r2SCAN molecular dynamics predicts that one impact of a neutral 4 eV Xe atom on bare Pt(111) slab (impact at 45° to the surface normal on a slab at 0 K, incoming line at perpendicular distances of 1.08 and 1.87 Å from two uppermost Pt atoms, depth positive below the highest host atom and negative above) (remark: one trajectory, not a mean) has a r(projectile–nearest atom) at t = 1.3 fs of 4.47 angstrom, a r(projectile–nearest atom) at t = 27.2 fs of 3.94 angstrom, a r(projectile–nearest atom) at t = 53.6 fs of 3.42 angstrom, a r(projectile–nearest atom) at t = 80.1 fs of 2.95 angstrom, a r(projectile–nearest atom) at t = 107.4 fs of 2.59 angstrom and a r(projectile–nearest atom) at t = 137.1 fs of 2.50 angstrom.